We ran r2SCAN on HSE06 geometries on Ge on Al's site next to Ge on Al's site in α-Al2O3 (R-3c) (charge -1, spin 1/2, about C1 symmetry, nucleus: O with 2 Al at 1.80 to 1.92 Å and 2 Ge at 1.90 to 2.15 Å, 1.9 Å from the atom with the most spin) (remark: this charge is never the stable one) and found that its electric quadrupole interaction constant eQV_zz/h of O-17 is 3.97 MHz and its atomic spin population (Voronoi partitioning) is 0.058 electrons.
When Ba on Hf's site next to Sn on Hf's site in monoclinic HfO2 (P21/c) (charge -1, spin 1/2, about C1 symmetry, nucleus: O with 1 Sn at 1.99 Å, 1 O at 2.04 Å, 2 Hf at 2.08 to 2.85 Å and 1 Ba at 2.48 Å, 2.04 Å from the atom with the most spin) is calculated with r2SCAN on HSE06 geometries, the electric quadrupole interaction constant eQV_zz/h of O-17 is 5.59 MHz and the atomic spin population (Voronoi partitioning) is 0.417 electrons.